DFT results

At the HSE06+D3(BJ) level, an O DB with two Hf back bonds near the amorphous HfO2/monolayer WS2 interface (a-HfO2 side of interface 1, d = 1.2 Å) (remark: one site in one model; this method missed its lab check) shows an isotropic hyperfine coupling constant A_iso of the 17O nucleus with the most spin density, charge state 0 of -42.1 MHz.

At the r²SCAN+rVV10 level, a free-standing (100) film of 6 cation layers cut from rock salt (Fm-3m) MgO (bare) (remark: not checked against measurements) shows a specific surface energy (mean of both faces) of 1.28 J/m^2, an energy relative to the bulk rock salt (Fm-3m) phase of 233.9 meV per cation and an unsigned vacuum potential jump ΔV_vac between opposite faces of 0.01 eV.

At the TASK level, an O vacancy near the interface between amorphous SiO2 and monolayer MoS2, SiO2 on top (within a-SiO2, 1.8 Å beyond interface 1, first shell of 2 Si) (remark: one site in one model; a metastable level in HSE06; includes a wider rearrangement of the stack; not converged with the cell's size; the same calculation in HSE06 missed its lab check) shows a trap level E_t(+2/+1) measured from E_V of the MoS2 monolayer of 0.14 eV.

At the B3LYP-D4/C-PCM level, the first transition state for cleavage of the Si-N bond in the silicon nitride cluster model Si(OH)3-NHSi(OH)3 by aqueous HF2⁻ (3 further explicit waters, etchant at 1 mol/L, associative path; at this point: Si-F forms) shows a length of the Si–N bond to the leaving group of 1.837 Å, an abs(ν_imag) of 191 cm-1, a Si-F distance (forming bond) of 2.251 Å and an angle between the forming bond and the leaving-group bond of 78 degrees.

At the transition-state theory on optB88-vdW//r²SCAN+rVV10 level, tetrakis(dimethylamido)hafnium adsorbed on a full inhibitor layer of butylphosphonic acid (bound by BuPO3H2 + OH* → PC4H10O3* + H2O; 5.6 per nm²) on Cu2O(100) with 5.6 bridging OH per nm² (a model of copper's native oxide) (1.43 nm² cell) (remark: not checked against measurements; with estimated vibrations) shows a log10[k_des,mol (s⁻¹)] at 150 °C of 11.4 and a log10[k_des,mol (s⁻¹)] at 250 °C of 12.9.

At the DFT-r2SCAN level, In2O3:W (Ia-3, [W] = 9.5×10²⁰ cm⁻³, 3.12% of In sites) (periodically repeated neutral dopants, site with 6 O neighbors and point symmetry 2, r2SCAN lattice constants of the pristine host, no SOC) (remark: the same calculation in HSE06 missed its lab check; another form is close in energy, and other methods may prefer it) shows a height of the Fermi level above the valence band top of 2.891 eV, a blue shift of the absorption edge of 1.250 eV, a m*_e,opt of 0.418 mₑ and a bare free-carrier plasmon energy of 1.78 eV.

At the CCSD(T)//ωB97X-D3(BJ) level, the gas-phase dissociative ionization e⁻ + InMe2Cl → InMe2 + Cl⁺ + 2 e⁻ (remark: not checked against measurements) shows a thermochemical threshold at 0 K of 17.22 eV.

At the scalar-relativistic ωB97M-V level, a neutral Mg atom interacting with a neutral Pt atom in vacuum (lowest state found, impact parameter b = 0, vs. E_cm) (remark: not checked against measurements; lacks spin-orbit coupling, which matters here) shows a minimum approach distance at an energy of 1 eV of 1.797 Å, a minimum approach distance at an energy of 3 eV of 1.697 Å, a minimum approach distance at an energy of 10 eV of 1.511 Å, a minimum approach distance at an energy of 30 eV of 1.288 Å and a minimum approach distance at an energy of 100 eV of 1.022 Å.